- diamond cubic Si, Au_Si center, charge +1, spin 1, about Cs symmetry, nucleus: Si with 3 Si at 2.33 to 2.38 Å and 1 Au at 2.44 Å, 2.44 Å from the atom with the most spin, mean of 2 alike: HSE (remark: the ground state is unsure; the isotropic part lacks core polarization) A_iso(²⁹Si) -32.1 MHz, anisotropic ²⁹Si hyperfine constant b (A∥ = a + 2b) -13.8 MHz